Computed values

HSE06 predicts that a La-on-Zr substitution next to an Y-on-Hf substitution (La(Zr)–Y(Hf)) in ordered Hf₀.₅Zr₀.₅O₂ (Pc) (ordered alloy, ground-state structure in each charge state) (remark: the pair may not be bound; not checked against measurements) has a lowest principal value of the elastic dipole (positive if it expands the crystal) (charge -2, Fermi level at the valence band top) of 21.7 eV, a middle principal value of the elastic dipole (positive if it expands the crystal) (charge -2, Fermi level at the valence band top) of 28.6 eV and a highest principal value of the elastic dipole (positive if it expands the crystal) (charge -2, Fermi level at the valence band top) of 39.1 eV.